Computed values

CGeZr₂ (No. 160), on the lattice of Ti2GeC
functional: MACE-MPA-0 (machine-learned potential)
remark: without LO-TO splitting
highest-frequency Γ mode without LO–TO splitting: 665 cm^-1

LaYTl2S4 (P2/m), +0.8% biaxial strain in the (001) plane
functional: PBEsol
remark: without LO-TO splitting
highest-frequency Γ mode without LO–TO splitting: 258 cm^-1

BrI₂La (No. 11)
functional: PET-OMat-S (machine-learned potential)
remark: without LO-TO splitting
highest-frequency Γ mode without LO–TO splitting: 127 cm^-1

AlGaTe₂ (No. 187)
functional: HSE06+D3
remark: without LO-TO splitting
highest-frequency Γ mode without LO–TO splitting: 443 cm^-1

K3NaMoWO8 (P3m1), +0.5% uniaxial strain along [11-20]
functional: HSE06
remark: without LO-TO splitting
highest-frequency Γ mode without LO–TO splitting: 978 cm^-1

BaCdF₄ (No. 36)
functional: PET-MAD-S 1.6 (machine-learned potential)
remark: without LO-TO splitting
highest-frequency Γ mode without LO–TO splitting: 435 cm^-1

BaAuZnGa2 (I-4m2)
functional: PET-MAD-S 1.6 (machine-learned potential)
remark: without LO-TO splitting
highest-frequency Γ mode without LO–TO splitting: 163 cm^-1

BiLaNi (No. 216), +2.4% shear strain between [001] and [110]
functional: PET-OMat-S (machine-learned potential)
remark: without LO-TO splitting
highest-frequency Γ mode without LO–TO splitting: 132 cm^-1